DFT results

crystal & symmetry & theory & remark & formation energy [eV per atom] \\
\hline
Ta3WCu4Al4 & Cm & PET-OMat-S (machine-learned potential) & - & -0.21 \\
PdPt3Se8 & R-3m & TM & doubtful: it includes the strain energy of another functional's geometry & -0.33 \\